Calculated properties

We ran r²SCAN+rVV10 on r²SCAN geometries on (111) cleavage with C occupying interstitial sites on the fracture plane in cubic Rh (Fm-3m, cubic) (C areal density 4.0 nm⁻², i.e. 1 per 4 in-plane primitive cells, uncharged cell, interlayer spacing 2.19 Å at the cut) (remark: not checked against measurements; r2SCAN probably overstates the clean faces' magnetism) and found that its change in unrelaxed cleavage energy per C atom with respect to the pristine crystal is -0.39 eV, its maximum traction under rigid separation (estimated at the r2SCAN peak-traction opening) is 37.1 GPa and its relative change in cohesive strength vs. the pure crystal (estimated at the r2SCAN peak-stress separation) is 0.1 %.